SmAuAl in Pnma | r²SCAN | average Sm Bader charge 1.54 e | average Au Bader charge -2.63 e | average Al Bader charge 1.09 e
ZnCa2O3 in Cmc21 | r²SCAN | average Ca Bader charge 1.53 e | average Zn Bader charge 1.24 e | average O Bader charge -1.44 e